Simulation summary

Q: What does r2SCAN+rVV10 give for RbKAu4As2 (space group No. 82)?
A: The DOS effective mass md* of the conduction band is 1.2 mₑ, the conduction band effective density of states Nc at 300 K is 3.2e+19 per cm³, the E_CB2 − E_CB1 is 0.82 eV, the hole effective mass is 0.30 mₑ, the hole DOS mass mdh is 1.1 mₑ and the valence-band effective DOS at 300 K is 2.9e+19 per cm³.

Q: What does r2SCAN+U give for MnSe2O5 (space group No. 60)?
A: The DOS effective mass md* of the conduction band is 1.4 mₑ, the conduction band effective density of states Nc at 300 K is 4.3e+19 per cm³, the energy offset of the next same-spin conduction band is 0.35 eV, the hole effective mass is 2.2 mₑ, the hole DOS mass mdh is 6.5 mₑ and the valence-band effective DOS at 300 K is 4.2e+20 per cm³.

Task: estimate the DFT-r2SCAN result for RbLi3Cd4F12 (space group No. 204).
Answer: DOS effective mass md* of the conduction band 0.53 mₑ, conduction band effective density of states Nc at 300 K 9.7e+18 per cm³, E_CB2 − E_CB1 3.49 eV, hole effective mass 2.2 mₑ, hole DOS mass mdh 5.3 mₑ and valence-band effective DOS at 300 K 3.1e+20 per cm³

Q: What does DFT-r2SCAN give for Sc2Se3 (scandium sesquiselenide) (space group No. 167)?
A: The DOS effective mass md* of the conduction band is 4.8 mₑ, the conduction band effective density of states Nc at 300 K is 2.7e+20 per cm³, the E_CB2 − E_CB1 is 0.00 eV, the hole effective mass is 0.46 mₑ, the hole DOS mass mdh is 0.47 mₑ and the valence-band effective DOS at 300 K is 8.1e+18 per cm³.